HSE06 run on yttrium scandium nitride YScN₂ (space group C2/m) (remark: doubtful: the step to a band edge, which was taken from another method's bands, may not hold here) finished: theoretical band gap = 0.9 eV
WC run on nickel germanide Ni₂Ge (space group P6₃/mmc) finished: volume per atom = 11 A^3/atom